Simulation summary

Compound	System	Method	Remark	Result
the reaction CH3C(C)CH3* → CH3C(C)CH2* + H* on Al-terminated γ-TiAl(110)	-	harmonic transition-state theory on r²SCAN+rVV10//rev-vdW-DF2	the same calculation in rev-vdW-DF2 missed its lab check on barriers; the slab's lower magnetic state isn't used	log10(k1/s⁻¹), forward step, T = 200 °C 1.4; log10(k1/s⁻¹), forward step, T = 300 °C 3.4; log10(k1/s⁻¹), forward step, T = 400 °C 4.9; log10 of the reverse rate constant in s⁻¹ at 300 °C, per site at unit coverages 1.2
the reaction Mo((CH3)3CN)(N(CH3)2)2* → Mo((CH3)3CN)(N(CH3)2)* + N(CH3)2* on Mo(111)	-	harmonic transition-state theory on optB88-vdW//rev-vdW-DF2	the same calculation in rev-vdW-DF2 missed its lab check on barriers	log10(k1/s⁻¹), forward step, T = 200 °C 10.6; log10(k1/s⁻¹), forward step, T = 300 °C 10.9; log10(k1/s⁻¹), forward step, T = 400 °C 11.2; log10 of the reverse rate constant in s⁻¹ at 300 °C, per site at unit coverages 5.1
scission of surface-bound CH2CH into surface-bound CH2 and CH on Co(0001)	-	harmonic transition-state theory on RPBE//rev-vdW-DF2	-	log10(k1/s⁻¹), forward step, T = 200 °C 4.0; log10(k1/s⁻¹), forward step, T = 300 °C 5.6; log10(k1/s⁻¹), forward step, T = 400 °C 6.7; log10 of the reverse rate constant in s⁻¹ at 300 °C, per site at unit coverages 6.8
surface reaction Rh(C2H5)F5(ads) + H(ads) → RhF5(ads) + C2H6(ads) on Rh(111)	-	harmonic transition-state theory on optB88-vdW//rev-vdW-DF2	the same calculation in rev-vdW-DF2 missed its lab check on barriers; only an estimate, as no saddle converged	log10 of the forward reaction rate per site in s⁻¹ at unit coverages and 200 °C -1.9; log10 of the forward reaction rate per site in s⁻¹ at unit coverages and 300 °C 0.8; log10 of the forward reaction rate per site in s⁻¹ at unit coverages and 400 °C 2.7; log10 of the reverse rate constant in s⁻¹ at 300 °C, per site at unit coverages -3.3
scission of surface-bound CH3C(CH)N into surface-bound CH3CN and CH on Ni(111)	-	harmonic transition-state theory on r²SCAN+rVV10//rev-vdW-DF2	the same calculation in rev-vdW-DF2 missed its lab check on barriers	log10(k1/s⁻¹), forward step, T = 200 °C 1.7; log10(k1/s⁻¹), forward step, T = 300 °C 3.7; log10(k1/s⁻¹), forward step, T = 400 °C 5.2; log10 of the reverse rate constant in s⁻¹ at 300 °C, per site at unit coverages 2.9
the reaction SiH2Cl* → SiH2* + Cl* on W(110)	-	harmonic transition-state theory on optB88-vdW//rev-vdW-DF2	the same calculation in rev-vdW-DF2 missed its lab check on barriers	log10(k1/s⁻¹), forward step, T = 200 °C 9.9; log10(k1/s⁻¹), forward step, T = 300 °C 10.5; log10(k1/s⁻¹), forward step, T = 400 °C 10.8; log10 of the reverse rate constant in s⁻¹ at 300 °C, per site at unit coverages 3.3
reaction cyclo[C(CH(CH3)2)CHCH2C(CH3)CHCH]* → cymene* + H* on Ru(0001)	cymene: p-cymene	harmonic transition-state theory on r²SCAN+rVV10//rev-vdW-DF2	the same calculation in rev-vdW-DF2 missed its lab check on barriers	log10(k1/s⁻¹), forward step, T = 200 °C 9.8; log10(k1/s⁻¹), forward step, T = 300 °C 10.4; log10(k1/s⁻¹), forward step, T = 400 °C 10.9; log10 of the reverse rate constant in s⁻¹ at 300 °C, per site at unit coverages 2.3
the reaction N2H4* → NH2NH* + H* on Ir(211)	-	harmonic transition-state theory on rev-vdW-DF2	this method missed its lab check on barriers	log10(k1/s⁻¹), forward step, T = 200 °C 7.8; log10(k1/s⁻¹), forward step, T = 300 °C 8.6; log10(k1/s⁻¹), forward step, T = 400 °C 9.3; log10 of the reverse rate constant in s⁻¹ at 300 °C, per site at unit coverages 3.5; log10 of the reactive sticking coefficient at 300 °C 0.0
the reaction Ru(CO)3* → Ru(CO)2* + CO* on Al-terminated RuAl(100)	-	harmonic transition-state theory on RPBE//rev-vdW-DF2	-	log10(k1/s⁻¹), forward step, T = 200 °C -6.1; log10(k1/s⁻¹), forward step, T = 300 °C -2.9; log10(k1/s⁻¹), forward step, T = 400 °C -0.6; log10 of the reverse rate constant in s⁻¹ at 300 °C, per site at unit coverages 3.4
SiH3SiH2SiH2 dissociation into SiH2SiH2 and SiH3 on the Ni-terminated (100) surface of δ-Ni2Si (lattice axes b < a < c)	-	harmonic transition-state theory on r²SCAN+rVV10//rev-vdW-DF2	the same calculation in rev-vdW-DF2 missed its lab check on barriers; an adsorbate has partly split; an earlier saddle may be higher	log10(k1/s⁻¹), forward step, T = 200 °C 11.6; log10(k1/s⁻¹), forward step, T = 300 °C 11.8; log10(k1/s⁻¹), forward step, T = 400 °C 11.9
reaction Ta(N(CH3)2)5(NH3)* → Ta(N(CH3)2)5* + NH3* on N-terminated ε-TaN(10-11)	-	harmonic transition-state theory on r²SCAN+rVV10//rev-vdW-DF2	the same calculation in rev-vdW-DF2 missed its lab check on barriers	log10(k1/s⁻¹), forward step, T = 200 °C 12.1; log10(k1/s⁻¹), forward step, T = 300 °C 12.2; log10(k1/s⁻¹), forward step, T = 400 °C 12.3; log10 of the reverse rate constant in s⁻¹ at 300 °C, per site at unit coverages -9.0
the reaction Al(Me-amd)(C2H5)2* → Al(Me-amd)(C2H5)* + C2H5* on Al-terminated θ-CuAl2(001)	Me-amd: N,N'-dimethylacetamidinate	harmonic transition-state theory on r²SCAN+rVV10//rev-vdW-DF2	the same calculation in rev-vdW-DF2 missed its lab check on barriers; the saddle has no imaginary mode on a rigid slab	log10(k1/s⁻¹), forward step, T = 200 °C 5.7; log10(k1/s⁻¹), forward step, T = 300 °C 6.7; log10(k1/s⁻¹), forward step, T = 400 °C 7.4; log10 of the reverse rate constant in s⁻¹ at 300 °C, per site at unit coverages 5.9; log10 of the reactive sticking coefficient at 300 °C 0.0